Calculated properties

According to DFT-HSE06, tetragonal (P42/nmc) Hf0.5Zr0.5O2 with Ga on 3.12% of the cation sites and F on 1.56% of the anion sites (stress-free, one quasi-random Zr16Hf15GaO63F cell) (remark: not checked against measurements; the tetragonal cell is distorted, and is tetragonal only on average) has a shortest cell edge in the pseudocubic setting of 5.073 Å, an intermediate pseudocubic lattice parameter of 5.092 Å and a length of the longest pseudocubic cell edge of 5.225 Å.

According to DFT-HSE06, the Si–F complex (Si_Hf–F_O) in hafnon (HfSiO4) (charge +2, spin 1/2, about C1 symmetry, nucleus: Si with 4 O at 1.57 to 1.67 Å, 1.67 Å from the atom with the most spin) has a local spin population from Voronoi analysis of -0.014 electrons, a PAW-sphere s spin population of the atom of -0.003 electrons, a p-orbital spin population in the atom's PAW sphere of -0.010 electrons and a d-projected spin magnetization within the atom's PAW sphere of -0.005 electrons.

According to r2SCAN+rVV10, a zinc adatom on ruthenium (0001) (remark: the program warned about an electronic state) has a d_min(adatom–Ru) at the lowest-energy adsorption site of 2.54 Å, an adsorption height at the most stable site, measured from the clean surface's topmost atom of 1.96 Å, a net atomic charge from Bader analysis at the most stable site of 0.22 e, an abs(μ_spin) on the adatom (Hirshfeld, lowest site) of 0.00 μB and a hcp−fcc hollow-site energy difference of -0.015 eV.

At the HISS level, the Al–Al complex (Al_Hf–Al_Hf) in m-HfO2 (net spin moment: 0 μB for charge 0, 1 μB for charge -1, metastable defect configuration for charge -1) (remark: a lower electronic state was found; one charge is never the lowest (negative U); such values missed their lab check) shows an E(q = 0, Req of q = -1) − E(q = 0, Req of q = 0) of 4.17 eV.